First-principles data

1. Re$_2$SiB [Cmcm]: r²SCAN energy of formation -0.18 eV/atom
2. petříčekite (copper diselenide), (101) facet: GGA-PBE work function 5.10 eV